PBE+D4 gives Al3 As1 In3 P3 Sb2 (Amm2) (remark: doubtful: it includes the strain energy of another functional's geometry) a heat of formation of -0.24 eV/atom. PBE predicts that As2 Ga1 In1 (P3m1) has a mean atomic volume of 26.7 Å3/atom. PBEsol predicts that a two-dimensional (2D) nanosheet of Ag1 Cr1 P2 Se6 (+1.2% uniaxial strain in its plane, at right angles to a shortest lattice vector) has an EA of 4.49 eV. LDA predicts that Se1 Te3 Zr2 (P-3m1) (P-3m1 order with 20% unlike pairs) (remark: doubtful: it includes the strain energy of another functional's geometry) has a total energy minus that of the P3m1 configuration in which 20% of pairs are unlike of -0.266 meV atom⁻¹.